First-principles data

| compound | space group | case | theory | calculated band gap [eV] |
|---|---|---|---|---|
| Co2FeB(010) surface | Pnma, no. 62 | thickness t = 13.0 Å | HSE06 | 0.00 |